First-principles data

rock-salt InN / r²SCAN / lattice thermal conductivity along the most conductive direction at 300 K (BTE, r2SCAN) 14.48 W/(m·K)
NaBiFeTaO6 (R3) / HSE06, on the structure from r²SCAN+U / electronic part of the relative permittivity (ε_el) 5.27